DFT results

With r2SCAN+rVV10, we obtain for a shorted capacitor of wurtzite Al0.67Sc0.33N (0001) between SrO-ended SrRuO3(001) electrodes (8 cation planes thick, ordered alloy with zigzag chains of the rarer cation, cubic perovskite SrRuO3 strained to fit the film, abrupt single-domain model, polarity named as it started, at the interface that the polarization points toward) (remark: not checked against measurements; the electrode is strained by up to 6.2%; the film didn't stay uniform, so its phase and any polarization are only the starting ones; an electrode reconstructed) an areal density of contacts from the film's Sc to the electrode's Sr of 7.2 per nm², a shortest length of contacts from the film's Sc to the electrode's Sr of 3.34 Å and a mean length of contacts from the film's Sc to the electrode's Sr of 3.58 Å.